DFT results

Formula; Case; Theory; Remark; Result
tetragonal SrTiO3; Cr-for-Ti substitution, charge +1, spin 1/2, about C1 symmetry, nucleus: Sr with 12 O at 2.65 to 2.95 Å, 3.31 Å from the atom with the most spin; DD-PBE0 on HSE06 geometries; some of the distortion may be the host's own; "quadrupole coupling eQVzz/h of ⁸⁷Sr 7.36 MHz; net spin on the atom (in its Voronoi cell) 0.001 electrons"
tantalum interstitial in amorphous Si3N4; Fermi level in the centre of the gap; HSE06 on r²SCAN geometries; "not checked against measurements; a learned potential made the glass; the guest binds to a flaw of the glass in some cells"; most stable charge state 1 e
reaction Ni(CH2CHCH2)(Cp)* + H* → Ni(CH2CHCH2)* + CpH* on Ni-terminated δ-Ni2Si(100) (axes b < a < c); -; harmonic transition-state theory on optB88-vdW//rev-vdW-DF2; "the same calculation in rev-vdW-DF2 missed its lab check on barriers; an adsorbate's ring lies on the surface, and has nearly left its metal"; "log10 of the forward rate constant in s⁻¹ (200 °C, per site at unit coverages) 5.6; log10 of the forward rate constant in s⁻¹ (300 °C, per site at unit coverages) 6.9; log10 of the forward rate constant in s⁻¹ (400 °C, per site at unit coverages) 7.7"
an α-In2Se3-type monolayer of Ga2S3; at +1% biaxial strain, in a form with both metals fourfold, on the polar form's lattice; LDA; not checked against measurements; energy relative to the polar form 120.74 meV per 5-atom cell